Simulation summary

Compound; Space group; Case; Functional; Result
SrLaRu; Cmcm; -; MACE-MPA-0 (machine-learned potential); min. optical phonon freq. at Γ (imag. as negative) 16.94 1/cm
TaPt6Sn; P4/mmm; -; HSE06; min. optical phonon freq. at Γ (imag. as negative) 63.53 1/cm
chalcopyrite-type ZnSiP2; -; uniaxially strained by +1.6% along [100]; PBEsol; "min. optical phonon freq. at Γ (imag. as negative) 100.7 1/cm; isotropic average of the lattice thermal conductivity tensor at 300 K 25.18 W m-1 K-1; phonon thermal conductivity κ_ph in the plane normal to c at 300 K 24.55 W m-1 K-1; lattice thermal conductivity in the c direction at 300 K 26.42 W m-1 K-1; average lattice thermal conductivity of the isotopically pure crystal at 300 K 26.06 W m-1 K-1"
Ca2SF2; P-3m1; applied [0001]–[1-100] shear of +1.5%; r2SCAN+D4; "min. optical phonon freq. at Γ (imag. as negative) 157.3 1/cm; mean clamped-ion dielectric constant 3.181; n_∞ (orientational average) 1.784"
FeNiCu2; P4mm; -; PET-OMat-S (machine-learned potential); min. optical phonon freq. at Γ (imag. as negative) 132.4 1/cm
Rb2ScInBr6; R-3; -; r2SCAN; "min. optical phonon freq. at Γ (imag. as negative) 24.96 1/cm; mean clamped-ion dielectric constant 3.547; n_∞ (orientational average) 1.883"
Pt2Mo-type VNi2; Immm; -0.8% biaxial strain in the (001) plane; PET-OMAD-S (machine-learned potential); min. optical phonon freq. at Γ (imag. as negative) 193.7 1/cm
RhPdZnAl; P4mm; -; PBEsol; min. optical phonon freq. at Γ (imag. as negative) 126.1 1/cm